Computed values

SrAlB₃O₇ (Cmme) by r²SCAN -> position of the strongest infrared absorption band 1227 cm⁻¹, integrated molar absorption coefficient of the strongest IR band 2207 km/mol, infrared intensity sum 10838 km/mol, highest longitudinal-optic (LO) polar mode frequency 1383 cm⁻¹
CaCu₃O₄ (Cmmm) by r²SCAN and HSE06 -> position of the strongest infrared absorption band 560 cm⁻¹, integrated molar absorption coefficient of the strongest IR band 1608 km/mol, infrared intensity sum 4545 km/mol, highest longitudinal-optic (LO) polar mode frequency 702 cm⁻¹
Ba(AsF6)2 (P1) by r²SCAN+rVV10 and r²SCAN -> position of the strongest infrared absorption band 673 cm⁻¹, integrated molar absorption coefficient of the strongest IR band 324 km/mol, infrared intensity sum 2837 km/mol, highest longitudinal-optic (LO) polar mode frequency 784 cm⁻¹
CrOF3 (P41) by r²SCAN+U and HSE06 -> position of the strongest infrared absorption band 617 cm⁻¹, integrated molar absorption coefficient of the strongest IR band 484 km/mol, infrared intensity sum 1769 km/mol, highest longitudinal-optic (LO) polar mode frequency 1096 cm⁻¹
CaMgSi₂P₄ (I4̄) by r²SCAN -> position of the strongest infrared absorption band 509 cm⁻¹, integrated molar absorption coefficient of the strongest IR band 1279 km/mol, infrared intensity sum 4609 km/mol, highest longitudinal-optic (LO) polar mode frequency 541 cm⁻¹
α-MnSO₄ by r²SCAN+U and HSE06 -> position of the strongest infrared absorption band 1010 cm⁻¹, integrated molar absorption coefficient of the strongest IR band 1199 km/mol, infrared intensity sum 4019 km/mol, highest longitudinal-optic (LO) polar mode frequency 1257 cm⁻¹
K₂Zn₃O₄ (C2/c) by r²SCAN -> position of the strongest infrared absorption band 377 cm⁻¹, integrated molar absorption coefficient of the strongest IR band 570 km/mol, infrared intensity sum 3911 km/mol, highest longitudinal-optic (LO) polar mode frequency 611 cm⁻¹
MgTa₂O₆ (P321) by r²SCAN -> position of the strongest infrared absorption band 283 cm⁻¹, integrated molar absorption coefficient of the strongest IR band 1589 km/mol, infrared intensity sum 13222 km/mol, highest longitudinal-optic (LO) polar mode frequency 854 cm⁻¹